DFT results

With r²SCAN on HSE06 geometries, we obtain for the (Be_Al + Ge_Al) complex in wurtzite aluminium nitride (charge +1, spin 1/2, about C1 symmetry, nucleus: N with 4 Al at 1.89 to 1.90 Å, 2.88 Å from the atom with the most spin) (remark: in a test radical the isotropic part was over 25% off the all-electron value) an isotropic hyperfine parameter A_iso of ¹⁴N of 4.56 MHz and a ¹⁴N anisotropic hyperfine constant b (A∥ = a + 2b) of 2.81 MHz.